Computed values

In2AsSb (P3m1), Zn substituting for In (next to 3 As and 1 Sb), 12.5% Zn / PBEsol / length of lattice vector a 4.355 angstrom / c 7.361 angstrom / doped-site bond distance d_avg, averaged over the 4 nearest neighbours 2.543 angstrom / relative variation of the volume per atom -3.747 %
tetragonal ordered In₀.₂₅Ga₀.₂₅Al₀.₅N (P4̄2m), neutral interstitial N, 64-site supercell / r2SCAN / calculated widest band gap in the vicinity of the Fermi level 1.422 eV / calculated energy separation between the highest filled and lowest empty states 1.422 eV
BiSbTe₃, neutral Bi on the Sb site in a sheet, 20-site supercell / PBE / geometric thickness (center to center of the outermost atoms) 7.591 angstrom / average outward displacement of the defect's nearest neighbors 0.055 angstrom / largest host-atom relaxation distance 0.091 angstrom
Zr2TiN3 (I4/mmm), Hf substituting for Zr, 1 in 10 / PBE / length of lattice vector a 3.185 angstrom / c 13.49 angstrom / doped-site bond distance d_avg, averaged over the 6 nearest neighbours 2.227 angstrom / relative variation of the volume per atom -0.263 %
YAuZn4 (P6/mmm) / r2SCAN / density of states N(E) averaged over approximately E_F ± 0.4 eV 0.359 states/eV per atom
Au2HgSiTe4 (I-42m) / PET-OMAD-S (machine-learned potential) / highest Gamma-point phonon wavenumber of the calculated cell 321.7 cm^-1
(001) alpha-cristobalite GeO₂ surface (P4₁2₁2), 12.6 Å thick / HSE06@PBE / ionization potential (IP) 9.39 eV
monoclinic ordered Sc₁.₅Al₁.₅BN₄ (Pm) / mBJ / m_h* (harmonic average over directions) 1.440 m_e
(0001) D019 Mg₃Sn surface, 13.0 Å thick / PET-OMat-S (machine-learned potential) / surface energy σ 0.49 J/m^2
Co, (110)-oriented film, t ≈ 8 Å, outermost Co atoms replaced with Cu / PBE / work function Φ 4.38 eV
graphite (C) (P6₃/mmc), neutral C vacancy (site 2 of 2), 36-site supercell / rev-vdW-DF2 (remark: doubtful: the moment doesn't fit the electron count, so bands are partly filled on this k-mesh) / cell spin magnetic moment 1.463 μB / maximum site-projected spin moment 0.222 μB
(010) monoclinic AgAl₃ surface (C2/m), 8.9 Å thick / PBE+D3(BJ) / work function Φ 4.09 eV
ZnSiO3 (Cm), neutral Zn vacancy (4-fold site), 40-atom cell, from the pure elements / r2SCAN (remark: doubtful: it relaxed to a cell whose proportions differ from the given one's by over 8%) / formation energy 2.99 eV
Pt3Ge2 (Cmcm), (100) surface, 5.3 Å film / optB88-vdW / density of states N(E) averaged over approximately E_F ± 0.2 eV 0.520 states/eV per atom
(112̄0) trigonal ordered Cd₀.₅Hg₀.₅Te surface (P3m1), 9.2 Å thick / PBEsol+D3(BJ) (remark: doubtful: it includes the strain energy of another functional's geometry) / surface energy σ 0.40 J/m^2
InAlPSb (R3m), (11-20) surface, 6.5 Å film / SevenNet-l3i5 (machine-learned potential) / surface energy σ 0.55 J/m^2